First-principles data

formula; symmetry; case; theory; result
ZrSSe; -; 2D sheet, ε_biax = +0.5% in plane; PBEsol; "mean distance to the nearest neighbour 2.593 Å; height between the outermost atoms 3.009 Å; shortest distance from Se to its first shell of neighbours 2.688 Å; longest distance from Se to its first shell of neighbours 2.688 Å"
lanthanum aluminium oxide; P3m1; lattice parameters set to LaScO₃ values; PBE; "mean distance to the nearest neighbour 2.079 Å; mean distance from the Al site to its 4 nearest neighbours 2.047 Å"